Simulation summary

When ordered In0.75Ga0.25P (space group P-4m2) (+1.6% (001) biaxial strain) is calculated with MACE-MPA-0+D3(BJ) (machine-learned potential) (remark: without LO-TO splitting), the maximum zone-center phonon frequency (no LO-TO splitting) is 337 cm-1.

When MnCoSn2 (space group Fm-3m) (-2.4% biaxial strain in the (111) plane, other dimensions held) is calculated with PET-OMat-S (machine-learned potential) (remark: not the ground state), the E(ε) − E(0) is 18.10 meV/atom and the average in-plane stress (σxx + σyy)/2 (tensile > 0) is -8.587 GPa.

When Lu2TaNbO8 (space group P2) (under uniaxial strain of -2.25% in the [100] direction, other dimensions fixed) is calculated with GGA-PBE, the nearest-neighbor distance averaged over all atoms is 1.968 Å, the shortest Lu nearest-neighbour distance is 2.250 Å and the d_max from Lu to its first coordination shell is 2.517 Å.

When TiGe (space group Fm-3m) is calculated with RPBE, the volume per atom is 18.3 Å³ per atom.

We ran vdW-DF-cx on MgTiO3 (space group R3m) and found that its calculated lowest direct band-gap energy E_dir is 3.200 eV. Measurements on MgTiO3 (R-3) find a band gap of 3.7 eV (298 K).

We ran GGA-PBE on TaCu (space group C2/m) (+1% biaxial strain in the (010) plane) and found that its lattice parameter along the a axis is 12.68 Å, its b lattice parameter is 4.154 Å, its lattice constant c is 6.784 Å, its ρ is 12.96 g/cm³, its nearest-neighbor distance averaged over all atoms is 2.531 Å and its shortest Cu nearest-neighbour distance is 2.396 Å.

When WN (space group Fm-3m) is calculated with GGA-PBE, the mean density of states in a window of roughly ±0.2 eV centred on EF is 0.654 states/eV per atom and the mean carrier speed at the Fermi energy is 8.170 10⁵ m/s.

We ran GW (G0W0 from PBEsol) on wurtzite AlSb (space group P63mc) (-1.5% biaxial strain in the (0001) plane) and found that its calculated VBM–CBM gap is 1.54 eV. In experiments on unstrained AlSb (zincblende, F-43m), the band gap is 1.6 eV (0 K).